Simulation summary

When the band of the twist of CH2 bonded to C and Si (mixed with the rock of CH3 bonded to C; the lower in wavenumber of 2 such; one mode per cell) at the reacting site after the step O-H* + Si(nPr)(OMe)3 → O-Si(nPr)(OMe)2* + MeOH on Q³ α-cristobalite SiO₂(101) surface (4.9 SiOH nm⁻²) (slab model with a cell area of 1.6 nm²) is calculated with r2SCAN+rVV10 (remark: not checked against measurements; the product may have lower forms), the IR intensity per cell with the field normal to the surface is 0.7 km/mol.

We ran r2SCAN+rVV10 on the band of the C-C stretch of CH3 bonded to C (the highest in wavenumber of 3 such; 2 modes per cell) at the reacting site after the step Cu(acac)2 → Cu(acac)* + acac* on clean Ru(0001) surface (slab model with a cell area of 1.0 nm²) (remark: not checked against measurements; the product may have lower forms) and found that its IR intensity per cell with the field normal to the surface is 20 km/mol.